ordered WSe₁.₇₅Te₀.₂₅ (space group No. 156)
functional: PBE+D3(BJ)
cell length a: 3.307 angstrom
lattice parameter c: 25.82 angstrom
density: 9.614 g/cm^3
avg. NN distance rNN: 2.553 angstrom
shortest W nearest-neighbour distance: 2.533 angstrom
first-shell W bond distance (max.): 2.707 angstrom